Simulation summary

VCo4Al3 in P4/mmm by GGA-PBEsol → net spin moment 0.26 μB per atom
AuNi₂CrN in P4/mmm by MVS (remark: not the ground state) → net spin moment 0.66 μB per atom
Cr₂HfN in Cm by DFT-LDA → net spin moment 0.32 μB per atom
Al₄CoFeO₈ in F4̄3m by PBEsol+SOC (remark: not the ground state) → net spin moment 0.50 μB per atom
VRbBr₃ in P6₃/mmc, [11̄00] axis strained by +1.5%, remaining dimensions unchanged by r²SCAN → net spin moment 0.60 μB per atom
V2WS4Te2 in P3m1 by r2SCAN+D3(BJ) → net spin moment 0.23 μB per atom
CuPd₂Fe in I4/mmm, ↑↑↓↓ spin order by WC → net spin moment 0.00 μB per atom
V2SnO6 in P-31m, spins alternating (11-20) planes by TM → net spin moment 0.00 μB per atom
Sr2FeNbO6 in C2/m, -1.2% uniaxial strain along [010] by MS-PBEl (remark: not the ground state) → net spin moment 0.10 μB per atom
Fe₃LiC in Pm3̄m by DFT-LDA → net spin moment 1.00 μB per atom
Mn₄TiSc in F4̄3m, ↑↑↓↓ spin order by WC → net spin moment 0.00 μB per atom
Ni₅Mn in P6̄2m, -2.25% biaxial strain in (0001), no Poisson relaxation by HSE12s → net spin moment 1.46 μB per atom